First-principles data

crystal  symmetry  theory  cell volume per atom [Å³/atom]
Ta5Mo  P4/mmm  PET-MAD-S 1.6 (machine-learned potential)  17.7